DFT results

| Compound | Symmetry | Theory | Unit cell dimension a [Å] | Unit-cell parameter b [Å] | c-axis length [Å] |
|---|---|---|---|---|---|
| SnGe4SeTe4 | Cm | rev-vdW-DF2 | 7.305 | 4.217 | 18.13 |